Simulation summary

PbSi2S (space group Cm) (at 1.5 GPa) was studied in rev-vdW-DF2, where its density of states within about 0.4 eV of the Fermi level equals 0.312 states/eV per atom. WMoO6 (space group P4cc) (-1.5% biaxial strain in the (100) plane) was studied in PBE, where its volume equals 13.6 Å³/atom. MgZnO2 (space group P3m1) (P3m1 order with 50% unlike pairs) was studied in PBE, where its volume equals 12.3 Å³/atom. TiWCu4 (space group F-43m) was studied in PBE, where its density equals 10.08 g/cm³, its mean distance to the nearest neighbour equals 2.557 Å, its lattice constant a equals 6.841 Å and its mean distance from the Cu site to its 6 nearest neighbours equals 2.419 Å.